Computed values

When a neutral Pd vacancy (next to 1 Au and 11 Pd) in Pd₄Au in Immm (Pd-rich environment, 35 atoms per supercell) is calculated with r2SCAN, the formation enthalpy is 1.3 eV.
When Na substituting for Ta (site 2 of 2) in 4Hb-TaSe2 in P63/mmc (25% Na) is calculated with vdW-DF3-opt1, the N(E) within ~0.4 eV of E_F is 0.597 states/eV per atom.
We ran PBEsol on the (112̄0) face of BaNiGa₂ in R3̄m (film 8.3 angstroms in thickness) (remark: doubtful) and found that its N(E) within ~0.2 eV of E_F is 0.952 states/eV per atom.
We ran SCAN+rVV10 on C substituting for N (site 4 of 7) in Sc4Al3N7 in Cm (1 in 21) (remark: doubtful: it includes the strain energy of another functional's geometry) and found that its energy of substitution is 4.5 eV.